Computed values

An interstitial titanium atom (Ti(i)) in germanium-I (at the measured lattice, charge +1, spin 3/2, about Td symmetry, nucleus: Ti with 10 Ge at 2.57 to 2.88 Å, part of the defect and with the most spin) was studied in DD-PBE0 on HSE06 geometries (remark: not checked against measurements), where its ⁴⁷Ti quadrupolar coupling constant equals 0.00 MHz.

thermal ALD of TiSi2 on Si-terminated C49-TiSi2(021) (axes a < c < b) using Ti(CH3CH(CH3)O)4 and SiH3Cl dosed in that order (doses: 10 Pa for 2 s then 100 Pa for 10 s, with 5 s purges) was studied in a mean-field microkinetic model on r2SCAN+rVV10//rev-vdW-DF2 (worse than guessing on published processes) (remark: this model missed its lab check; growth from the precursor alone may be false; the model has no sink for the precursor's carbon, so any that stays limits growth; saturation is unsure, as dense layers rebuild the surface; no growth of TiSi2, with solid SiC favoured; that may be false, as this functional puts deposition too far uphill), where its net Si atom uptake per ALD cycle at 100 °C equals 0.00 atoms/nm², its net Ti atom uptake per ALD cycle at 100 °C equals 0.00 atoms/nm², its net Si atom uptake per ALD cycle at 300 °C equals 0.00 atoms/nm² and its net Ti atom uptake per ALD cycle at 300 °C equals 0.00 atoms/nm².

Within r²SCAN, an O atom (bonded to 2 In and 1 Ga; 3.05 Å from the defect) at interstitial H (charge -1; as H on metal; nearest metals In at 1.8 Å, In at 2.1 Å, Ga at 2.7 Å, Ga at 2.8 Å and In at 3.2 Å) in amorphous InGaZnO_x (In/Ga/Zn molar ratio 2/3/1) (remark: not checked against measurements; a learned potential made the glass; the structure isn't a minimum in HSE06; usually not the lowest form at this charge; includes a lasting rearrangement of the glass; without the cell's charged background, about 0.2 eV higher per unit of positive charge; with the core hole its sign may differ) is found to have an initial-state O 1s binding energy relative to the average for oxygen in the defect-free film of 0.06 eV and an initial-state O 1s core-level shift (CLS) from the same atom's binding energy in the pristine structure of -0.03 eV.

Within HISS, chromium on the aluminum site (Cr(Al)) in wurtzite aluminum nitride (total magnetization (μB): 1 for q = +2, 2 for q = +1) (remark: such values missed their lab check) is found to have a Franck–Condon energy EFC in final charge state +2, from the ground-state geometry of initial charge state +1 of 0.80 eV, an electron–phonon coupling strength (Huang–Rhys factor) in charge state +2, from the geometry of charge state +1 of 8.8, an effective harmonic phonon energy of the q = +2 potential energy curve in the +2/+1 configuration coordinate diagram of 85 meV, a Franck–Condon energy EFC in final charge state +1, from the ground-state geometry of initial charge state +2 of 0.84 eV, an electron–phonon coupling strength (Huang–Rhys factor) in charge state +1, from the geometry of charge state +2 of 9.4 and an effective harmonic phonon energy of the q = +1 potential energy curve in the +2/+1 configuration coordinate diagram of 84 meV.

The etch step F2(g) → F (on a further Ge) + F (on a further Si), with the surface's Si-Ge and Ge-F parted, and Ge-F formed (the first reaction of F2 near the Si-Si back bond of (*Si)SiF3; once the site has reacted with 2 F2) on Si0.5Ge0.5(100) (2×1) reconstruction with one F on each atom of the dimers (near the site: one Si atom starts bonded to Si at 2.34, Si at 2.36, Si at 2.38, Ge at 2.40 Å, 1.22 nm² cell) was studied in r2SCAN+rVV10 (remark: one random arrangement of the alloy; the saddle may be that of another motion), where its r‡(F-F), bond cleaved in the reaction equals 1.41 Å and its lower bound on the imaginary frequency of the transition state equals 68 cm^-1.

Within r2SCAN ΔSCF on r2SCAN+rVV10 geometries, an F atom (bonded to Cl; F-Cl 1.70 Å) of intact adsorbed ClF3 on amorphous HfO2 with 6.7 F per nm² (coverage 0.84 per nm²) (remark: not checked against measurements; one small patch, and a learned potential made the glass; the surface is metastable, as it has a lower form; partly dissociated, with a bond stretched by over 18%; at best metastable, as a reacted form is lower; less sure, as electrons probably drifted into a level that the hole pulls down) is found to have a ΔBE(F 1s) vs. F bonded to Cl at 1.61 Å in ClF3(g) of -4.32 eV and a final-state (screening) part of the F 1s shift (relative to F bonded to Cl in gaseous ClF3, 1.61 Å from its heavy neighbour) of -2.50 eV.

Within r2SCAN-D4/SMD//B3LYP-D4 with 12 explicit outer waters, VO(OH)3 + C4H6O6 = VO(C4H4O6)(OH)(H2O)2 (aqueous) (ligand, in any protonation state: L-tartrate) (remark: not checked against measurements, and ωB97M-V/SMD's mean absolute error on binding constants is 2.5 log units) is found to have a logarithm of the equilibrium constant (log_10 K) at 25 °C of 2.3.

CH3O on the (0001) surface of ruthenium precovered with 5.9 oxygen atoms per nm² (1.02 nm² surface supercell) was studied in r2SCAN+rVV10//rev-vdW-DF2 (remark: the same calculation in rev-vdW-DF2 missed its lab check on clean surfaces), where its formation energy relative to CH4(g), H2O(g) and H2(g) equals 0.62 eV and its adsorption energy penalty vs. the clean surface (positive = weaker binding) equals 0.30 eV.

An H atom (neighbours In at 1.74 Å (which has 4 O); nearest O at 2.68 and 2.69 Å) at an O vacancy with one H 3.7 Å away (charge -1; as H on metal; the missing O was bonded to 1 In and 2 Zn; the metals nearest to the vacant site are Zn at 1.7 Å, In at 1.8 Å, Zn at 1.8 Å, Zn at 3.0 Å and In at 3.4 Å) in amorphous In-Zn mixed oxide with a molar In-to-Zn ratio of 2:1 was studied in HSE06 on r2SCAN geometries (remark: such values missed their lab check, which had only other elements; a learned potential made the glass; it may ionize in a larger cell; metals trap two of the electrons, and in HSE06 such forms are almost never as stable as charge +1), where its NQCC C_Q for ²H equals 0.061 MHz and its EFG asymmetry parameter η equals 0.14.

Within HSE06 on r2SCAN+rVV10 geometries, yttrium and vanadium co-doped tetragonal-phase HfO2 (P42/nmc), at 3.12% and 3.12% of cation sites, respectively (stress-free, Hf30YVO64 SQS supercell, one configuration) (remark: not checked against measurements; the tetragonal cell is distorted, and is tetragonal only on average) is found to have a computed band-gap energy (counting any defect levels) of 3.9 eV.

Within r2SCAN+rVV10, NH2/H-terminated GaN(10-10) (NH2 on every top Ga, H on every top N) with 1.0 HCl nm⁻² adsorbed (surface unit cell of 0.99 nm²) is found to have a Q_Bader (mean, before modification) of surface N that ends up bonded to 1 added H of -1.31 e and a q_N from Bader analysis, averaged over surface N with 1 bonded added H, after modification of -1.25 e.

A C atom (in a molecule with no bond to the surface; bonded to 2 H, C and Si) of intact adsorbed Si(nPr)Cl3 on adsorbate-free Cu (111) facet (1.14 nm⁻² coverage) was studied in PBEsol ΔSCF on r2SCAN+rVV10 geometries (remark: its lab check passed, but had no case like this; at best metastable, as a reacted form is lower), where its C 1s BE (vs. EF, one-point calibration to experiment) equals 284.53 eV.